orthorhombic Au2SnBi intermetallic (space group Pmmn), (0 0 1) surface, thickness t = 7.8 Å
functional: DFT-HSE06
remark: doubtful: it includes the strain energy of another functional's geometry
surface energy: 0.36 J/m2

cubic HfIrCoAl intermetallic (space group F-43m), (1 1 0) surface, thickness t = 4.3 Å
functional: HISS
remark: doubtful: it includes the strain energy of another functional's geometry
surface energy: 2.36 J/m2

orthorhombic Au3Ga2Al intermetallic (space group Pmmn), (0 0 1) surface, thickness t = 15.7 Å
functional: N12
remark: doubtful: it includes the strain energy of another functional's geometry
surface energy: 0.91 J/m2

monoclinic Ba4Ag2N (barium silver nitride) (space group P2_1/m), (0 1 0) surface, thickness t = 7.7 Å
functional: DFT-r2SCAN
remark: doubtful: the cells may differ in a second way, such as a distortion that only some of them made, so their differences needn't come from the stated change
surface energy: 0.23 J/m2